First-principles data

near-interfacial O vacancy in the am-Al₂O₃/ZnO(11-20) heterostructure, at a depth of 0.6 Å in the ZnO from interface 2, with 1 Al + 3 Zn as nearest neighbors | HSE06 hybrid DFT (remark: one site in one model; one charge is only metastable; this method missed its lab check) | ε_vert(+1→+2) − E_VBM(ZnO) 1.27 eV | E_rel (q: +1 → +2, after the vertical transition) 1.46 eV | 1D configuration coordinate offset ΔQ, charge states +2/+1 7.2 amu^½ Å